First-principles data

orthorhombic GeSiO4 (C222_1) (+1% uniaxial strain along [001]) was studied in DFT (PBEsol) (remark: without LO-TO splitting), where its maximum zone-center phonon frequency (no LO-TO splitting) equals 1097 cm^-1. Within DFT (PBEsol), cubic Zr3N4 (Fd-3m) (remark: without LO-TO splitting) is found to have a maximum zone-center phonon frequency (no LO-TO splitting) of 776 cm^-1.